Simulation summary

We ran RPBE on r²SCAN geometries on the γ-line for a rigid shift of 1/2[1-11] on the (110) plane of AlCo (No. 221) (under 2% tensile biaxial strain in the plane) (remark: not checked against measurements) and found that its unstable stacking energy, atoms relaxed only perpendicular to the fault plane is 1269 mJ/m² and its γ-surface energy at the full slip vector, atoms relaxed only perpendicular to the slip plane is 1235 mJ/m². We ran r2SCAN meta-GGA on the γ-line for a rigid shift of 1/2[1-10] on the (111) plane of Pt (No. 225) (remark: not checked against measurements) and found that its unstable stacking energy, atoms relaxed laterally as well as along the fault normal is 336 mJ/m² and its normalised shear displacement at the peak of the γ-line, relaxed laterally and along the normal is 0.53.